First-principles data

At the r2SCAN+rVV10 level, HgZnVO4(OH) [Pnma] shows a mass density of 6.39 g/cm^3, an energy relative to competing phases of -18 meV/atom and a cohesive energy of 4.35 eV/atom.
At the r2SCAN level, NaZr2Te3 [R3m] shows a mass density of 6.15 g/cm^3, an energy relative to competing phases of 19 meV/atom, a cohesive energy of 4.28 eV/atom and a density of states at the Fermi level of 0.61 per eV per atom.
According to r2SCAN+rVV10, CaN₄NaTa₂ [R3̄m] has a mass density of 8.43 g/cm^3, an energy relative to competing phases of 12 meV/atom, a cohesive energy of 6.22 eV/atom and a density of states at the Fermi level of 0.27 per eV per atom.
According to r2SCAN+rVV10, CaH₂Pd [P4/mmm] has a mass density of 5.20 g/cm^3, an energy relative to competing phases of 15 meV/atom, a cohesive energy of 3.45 eV/atom and a density of states at the Fermi level of 0.25 per eV per atom.